monoclinic ordered W0.75Mo0.25S1.75Te0.25 (Cm, #8) by LDA => m_h* (harmonic average over directions) 0.779 m_0
TiGe2SiO8 (Pmmn) by PBEsol+U => m_h* (harmonic average over directions) 1.452 m_0
rhombohedral scandium sesquitelluride (R-3m, #166), atomically thin sheet, 3 layers by vdW-DF-cx => m_h* (harmonic average over directions) 0.163 m_0
monoclinic BiAu2Ag2K8Sb3 (Cm, #8) by r²SCAN => m_h* (harmonic average over directions) 1.279 m_0
In2SeS (R3m) by LDA => m_h* (harmonic average over directions) 0.116 m_0
Cd2MgZnTe4 (P-42m) by RPBE => m_h* (harmonic average over directions) 0.236 m_0, excess enthalpy over a mechanical mixture of P-4m2 CdZnTe2 and P-4m2 CdMgTe2 2.341 meV atom⁻¹
triclinic Cd3Br4Cl2 (P-1, #2) by r2SCAN+D3(BJ) (remark: doubtful) => m_h* (harmonic average over directions) 1.220 m_0
rorisite (CaFCl) by WC (remark: doubtful) => m_h* (harmonic average over directions) 1.458 m_0
monoclinic ordered Ge0.5Sn2Si0.5N4 (Pm, #6) by GGA-PBEsol (remark: doubtful) => m_h* (harmonic average over directions) 6.088 m_0
Li4Zn4SbP3 (P-43m) by GGA-PBEsol => m_h* (harmonic average over directions) 0.163 m_0, G_H 45.40 GPa, Young's modulus E in the Hill approximation 109.5 GPa, max. Γ phonon freq. (computed cell) 400.9 1/cm, excess enthalpy over a mechanical mixture of F-43m LiZnP and F-43m LiZnSb 34.36 meV atom⁻¹, Hill-averaged Poisson ratio 0.206
InTe (R3m), sheet, 3 layers by LDA => m_h* (harmonic average over directions) 0.856 m_0
rhombohedral ordered In0.5Ga0.5S (R3m, #160) by PBEsol+D3 => m_h* (harmonic average over directions) 0.271 m_0
monoclinic aluminum niobium nitride (Al3Nb3N8) (Pm, #6) by GGA-PBE => m_h* (harmonic average over directions) 1.514 m_0
β-vanadia, atomically thin sheet, 1 layer by r²SCAN (remark: doubtful) => m_h* (harmonic average over directions) 4.241 m_0
monoclinic BiSbSTe2 (Cm, #8) by r²SCAN => m_h* (harmonic average over directions) 0.478 m_0
tetragonal ordered SbOBr0.5I0.5 (P4mm, #99), atomically thin sheet, 1 layer by PBE+D3(BJ) => m_h* (harmonic average over directions) 0.409 m_0
monoclinic Nb2AgLiN3F3 (C2, #5) by r²SCAN (remark: doubtful) => m_h* (harmonic average over directions) 1.196 m_0
HfZrSiGeO8 (I-4m2) by GGA-PBE => m_h* (harmonic average over directions) 2.817 m_0, max. Γ phonon freq. (computed cell) 937.9 1/cm, excess enthalpy over a mechanical mixture of I-4m2 HfZrSi2O8 and I-4m2 HfZrGe2O8 6.919 meV atom⁻¹
3R-MoS2 (R3m), sheet, 5 layers by non-SCC DFTB+LJ (tight binding) => m_h* (harmonic average over directions) 0.574 m_0
Y3Ga2InN6 (Cm) by GGA-PBE => m_h* (harmonic average over directions) 0.656 m_0
orthorhombic SnHfSi2O8 (Fmm2, #42) by GGA-PBEsol (remark: doubtful) => m_h* (harmonic average over directions) 2.390 m_0
triclinic ordered Sn0.5Si0.25Ge0.25O2 (P1, #1) by GGA-PBEsol (remark: doubtful) => m_h* (harmonic average over directions) 4.572 m_0
beta-gallium monosulfide (P63/mmc, #194), atomically thin sheet, 3 layers by revPBE+D3(BJ) => m_h* (harmonic average over directions) 4.850 m_0
monoclinic ordered W0.5Mo0.5SSe (Cm, #8), atomically thin sheet, 2 layers by vdW-DF => m_h* (harmonic average over directions) 1.076 m_0
monoclinic SbAsNb2O8 (Pm, #6) by PBE+D3(BJ) => m_h* (harmonic average over directions) 1.829 m_0
orthorhombic InAlScYN4 (Pmm2, #25) by GGA-PBEsol (remark: doubtful) => m_h* (harmonic average over directions) 0.566 m_0
monoclinic MoTiN2O2 (C2/m, #12) by GGA-PBEsol (remark: doubtful) => m_h* (harmonic average over directions) 1.760 m_0
monoclinic ordered In0.5Ga0.1Al0.4As0.2Sb0.8 (C2, #5) by r²SCAN => m_h* (harmonic average over directions) 0.108 m_0, excess enthalpy over a mechanical mixture of Imm2 Ga3Al2AsSb4 and Imm2 In3Al2AsSb4 4.784 meV atom⁻¹
hexagonal Hg3AsSe3SI (P63mc, #186), atomically thin sheet, 1 layer by PBEsol+D3(BJ) => m_h* (harmonic average over directions) 0.551 m_0
Al3Ga5Te2Se3S3 (P3m1) by PBE+D3(BJ) => m_h* (harmonic average over directions) 0.299 m_0, excess enthalpy over a mechanical mixture of P3m1 Ga8Te2Se3S3 and P3m1 Al8Te2Se3S3 -10.35 meV atom⁻¹
Ga3AsPN (P21) by LDA (remark: doubtful) => m_h* (harmonic average over directions) 0.278 m_0
MgCd4ZnSe3S3 (Pm) by BLYP => m_h* (harmonic average over directions) 0.335 m_0